Simulation summary

| formula | symmetry | case | method | result |
|---|---|---|---|---|
| β-YF3-type gadolinium(III) fluoride(010) surface | - | 10.4-Å-thick slab | DFT-PBEsol | mean distance to the nearest neighbour 2.296 Å; distance between the film's outermost nuclei 9.505 Å; shortest distance between two atoms 2.252 Å |
| ZrMnP(010) surface | Pnma | 5.4-Å-thick slab | DFT-PBEsol | mean distance to the nearest neighbour 2.425 Å; distance between the film's outermost nuclei 3.636 Å; shortest distance between two atoms 2.310 Å |
| In6GaSn2(001) surface | C2/m | 10.1-Å-thick slab | DFT-PBEsol | mean distance to the nearest neighbour 3.093 Å; distance between the film's outermost nuclei 8.320 Å; shortest distance between two atoms 2.979 Å |
| AgAl(001) surface | Fd-3m | 4.0-Å-thick slab | DFT-r2SCAN | mean distance to the nearest neighbour 2.781 Å; distance between the film's outermost nuclei 1.990 Å; shortest distance between two atoms 2.781 Å |
| LaRu2SiAs(100) surface | I4mm | 10.5-Å-thick slab | DFT-r2SCAN | mean distance to the nearest neighbour 2.493 Å; distance between the film's outermost nuclei 8.782 Å; shortest distance between two atoms 2.271 Å |
| Hf2ZrTiSe8 | P2 | two-dimensional (2D) nanosheet, 1 ML | r²SCAN+D3(BJ) | mean distance to the nearest neighbour 2.615 Å; height between the outermost atoms 3.154 Å; lattice constant a 6.434 Å; lattice constant b 7.437 Å |
| HfPd3(0001) surface | R-3m | 11.5-Å-thick slab | DFT-r2SCAN | mean distance to the nearest neighbour 2.726 Å; distance between the film's outermost nuclei 9.220 Å; shortest distance between two atoms 2.701 Å |
| SrCa2Pd2 | P4/mbm | (100) surface, 15.8 Å film | DFT-r2SCAN | mean distance to the nearest neighbour 2.880 Å; distance between the film's outermost nuclei 14.40 Å; shortest distance between two atoms 2.687 Å |
| SrCaHgP2 | Cmc21 | (010) surface, 8.3 Å film | DFT-HSE06 | mean distance to the nearest neighbour 2.730 Å; distance between the film's outermost nuclei 6.197 Å; shortest distance between two atoms 2.506 Å |
| MgRhIn2(001) surface | Cmcm | 4.2-Å-thick slab | DFT-r2SCAN | mean distance to the nearest neighbour 2.661 Å; distance between the film's outermost nuclei 3.337 Å; shortest distance between two atoms 2.627 Å |
| SrCa2Ga(110) surface | P4/mmm | 10.6-Å-thick slab | DFT-r2SCAN | mean distance to the nearest neighbour 3.328 Å; distance between the film's outermost nuclei 8.988 Å; shortest distance between two atoms 3.086 Å |
| Ti2CoGa3(10-10) surface | P63/mmc | 4.3-Å-thick slab | DFT-r2SCAN | mean distance to the nearest neighbour 2.528 Å; distance between the film's outermost nuclei 3.148 Å; shortest distance between two atoms 2.486 Å |
| Ti2TaGe(110) surface | P4/mmm | 7.0-Å-thick slab | DFT-r2SCAN | mean distance to the nearest neighbour 2.716 Å; distance between the film's outermost nuclei 5.247 Å; shortest distance between two atoms 2.680 Å |
| Ni2In2Bi | P3m1 | (11-20) surface, 8.8 Å film | DFT-PBEsol | mean distance to the nearest neighbour 2.579 Å; distance between the film's outermost nuclei 8.445 Å; shortest distance between two atoms 2.494 Å |
| K2UO4 | I4/mmm | (001) surface, 6.6 Å film | DFT-HSE06 | mean distance to the nearest neighbour 2.260 Å; distance between the film's outermost nuclei 3.874 Å; shortest distance between two atoms 1.885 Å |
| WMoGe2Si2(110) surface | P4/mmm | 9.2-Å-thick slab | DFT-r2SCAN | mean distance to the nearest neighbour 2.548 Å; distance between the film's outermost nuclei 7.156 Å; shortest distance between two atoms 2.442 Å |